First-principles data

r2SCAN on r2SCAN+rVV10 geometries gives a surface Co atom (bonded to 7 Si, and to Al of the adsorbate; 0.5 Å below the adsorbate-free surface's top heavy atom) beside reacted AlH3(NMe3) (split into C3H11AlN (on Co and Si) and H (on Co)) on adsorbate-free (111) surface of CoSi2 with Si/Co/Si as its top three atomic layers (coverage 0.91 × 10¹⁴ cm⁻²) (remark: other products may be lower) a Co Bader charge (ground state) of -1.56 e and a net Bader charge of the core-ionized cobalt atom, core-hole charge included of -1.19 e.